Calculated properties

## monoclinic GeHg2Se2Si (Pc, no. 7)
hybrid DFT (HSE06) results
calculated band gap: 0.00 eV

## Y2InSc3O6 (C2/m)
r2SCAN+D3(BJ) results
E_f: -2.75 eV atom⁻¹

## trigonal CHf2N4 (P-3m1, no. 164)
DFT-PBEsol results
elastic Debye temperature θD: 293.6 K

## hexagonal Al5Ti (P6322, no. 182)
DFT (r2SCAN) results
mass per unit volume: 3.170 g/cm³
mean nearest-neighbor separation: 2.807 Å
cell length a: 4.928 Å
unit-cell parameter c: 9.106 Å
avg. NN distance at the Ti site (12 neighbors): 2.825 Å

## tetragonal O4Os (I-42m, no. 121), external pressure of 8 GPa
HSE06+D3 results
remark: doubtful: two programs disagree under rVV10
mean nearest-neighbor separation: 1.696 Å
shortest O–neighbor distance in the first coordination shell: 1.696 Å
longest center-to-vertex distance in the O coordination polyhedron: 1.696 Å

## Zn3CdSSe2Te (P1)
Stillinger-Weber (force field) results
V/N: 24.7 Å^3/atom

## orthorhombic Br2Cl2Li2Mg (Cmmm, no. 65)
r2SCAN+D4 results
lowest zone-center optical phonon frequency (negative if imaginary): 77.72 cm⁻¹
direction-averaged optical dielectric constant: 2.996
static refractive index n(0) averaged over directions: 1.731

## cubic AlCa3O (Pm-3m, no. 221)
DFT (r2SCAN) results
cell length a: 4.824 Å
mass per unit volume: 2.414 g/cm³
mean nearest-neighbor separation: 2.612 Å
shortest O–neighbor distance in the first coordination shell: 2.412 Å
longest center-to-vertex distance in the O coordination polyhedron: 2.412 Å

## tetragonal AgGaMn2Te4 (I-42m, no. 121)
DFT (r2SCAN) results
remark: not the ground state
E_f: -0.45 eV atom⁻¹

## hexagonal Al2InP3 (P6322, no. 182), -1.2% (10-10) biaxial strain
DFT-PBEsol results
V/N: 17.4 Å^3/atom

## trigonal Ge5Pb (P3m1, no. 156)
PET-OMat-S (machine-learned potential) results
elastic stiffness coefficient c44: 25.75 GPa
ν (Hill average): 0.255
isotropic aggregate VP: 3.773 km s⁻¹
isotropic aggregate VS: 2.164 km s⁻¹
elastic Debye temperature θD: 238.4 K

## rhombohedral I6Na2SnSr (R3, no. 146)
hybrid DFT (HSE06) results
calculated band gap: 3.72 eV

## cubic CoMn2Sn (F-43m, no. 216), +2% (111) biaxial strain
optB88-vdW results
remark: doubtful: the run may have ended in a false, metastable or unconverged electronic or spin state
degree of spin polarisation around EF: -58.60 %
highest spin magnetic moment among all atomic sites: 3.389 μB

## rhombohedral BiBr6CsNa2 (R3, no. 146), +1.2% (0001) biaxial strain
DFT (r2SCAN) results
strain component in the direction normal to (0001): -1.097 %

## orthorhombic Br2ClF4IK4 (Amm2, no. 38)
r2SCAN+SOC results
remark: doubtful
hole effective mass (harmonic mean over directions): 1.901 m₀

## tetragonal Co5MnNi2 (I4/mmm, no. 139)
hybrid DFT (HSE06) results
calculated band gap: 0.00 eV